crystal, symmetry, system, method, enthalpy of solution of Br substituting for C [eV], C-site substitutional solution enthalpy of Br at solute saturation [eV], Br_C defect relaxation volume ΔV_rel [Å3]
rhombohedral TiVC2, R-3m, bromine dissolved at low concentration, DFT (r2SCAN), 3.33, 4.68, 15.9
monoclinic HfNb5C6, C2/m, bromine dissolved at low concentration, DFT (r2SCAN), 3.75, 5.19, 16.7